First-principles data

compound & symmetry & system & method & remark & result \\
\hline
ordered ZnIn0.5Ga1.5O4 & R-3m, #166 & - & MACE-MPA-0 (machine-learned potential) & - & lowest optical phonon at the zone centre (negative if imaginary) 98.59 cm⁻¹ \\
ReMo2TaS8 & P-6m2, #187 & - & rSCAN & - & density of states within about 0.4 eV of the Fermi level 0.372 states/eV per atom \\
InAgF2Cl2 & P4mm & at 1 GPa & r²SCAN & - & density of states within about 0.2 eV of the Fermi level 0.184 states/eV per atom \\
Ga2Mn15Eu2C3 & R-3m, #166 & - & PBE+U & - & volume 12.8 Å³ per atom \\
4H-SiC & - & relaxed from P63mc & GGA-PBE & - & energy relative to the P3m1 structure -0.82 meV/atom \\
diamond (C) & - & - & PBE+D3 & - & energy relative to the R-3 structure -820.3 meV/atom \\
GaInAsSb & C2/m & - & GGA-PBEsol & - & volume 22.4 Å³ per atom \\
Pt6GeSi2 & P31m & +1.5% biaxial strain in the (0001) plane & AM05 & doubtful: the cell's symmetry or starting geometry may have kept it from a lower structure & density of states within about 0.2 eV of the Fermi level 0.183 states/eV per atom \\
Ga3P2As & Cc, #9 & (001)-plane biaxial strain: -2% & GGA-PBEsol & - & volume 20.3 Å³ per atom \\
GeSi2P4 & P21/m, #11 & (100)-plane biaxial strain: -2.4% & PET-OMat-S (machine-learned potential) & - & volume 22.0 Å³ per atom \\
HfZrTi2S8 & P3m1 & +1.5% biaxial strain in the (0001) plane & PBE+D3(BJ) & - & lattice constant a 3.556 Å; lattice constant c 22.32 Å; density 4.226 g/cm³; mean distance to the nearest neighbour 2.495 Å; shortest distance from S to its first shell of neighbours 2.455 Å; longest distance from S to its first shell of neighbours 2.539 Å \\
Sr2RuSnO6 & I4/m & +1% biaxial strain in the (100) plane & GGA-PBE & not the ground state & lattice constant c 8.277 Å; density 6.110 g/cm³; mean distance to the nearest neighbour 2.140 Å; shortest distance from Ru to its first shell of neighbours 2.000 Å; longest distance from Ru to its first shell of neighbours 2.042 Å; strain normal to the (100) plane -0.900 % \\